Calculated properties

formula, system, functional, remark, "relaxed depth of the remaining Ar relative to the host's highest atom, positive below [Å]", distance from the Ar that stays to the nearest Si atom (after relaxing) [Å], number of original slab bonds still broken between the remaining atoms after relaxation, "newly formed bond count in the slab among the atoms that remain, after relaxation"
"(100) surface of silicon, initially bare with p(2×2) buckled dimers, after addition of 13.5 fluorine atoms per square nanometer", "one impact of a neutral 75 eV Ar atom, incident along the normal, aimed at a point 0.1 Å from the middle of the widest gap between the top atoms, on a line that passes 1.44 Å from F 0.5 Å below the top and 0.89 Å from Si 3.5 Å below the top, slab at 0 K", r²SCAN molecular dynamics, "not checked against measurements; the slab is thin for this impact; one trajectory, not a mean", 4.1, 2.86, 8, 7